* In_i in amorphous Zr2Al2O7, defect charge +2, energetically preferred site of each cell, arithmetic mean over cells: r²SCAN (remark: this method missed its lab check; a learned potential made the glass) separation of the indium atom from its closest neighbor 2.14 Å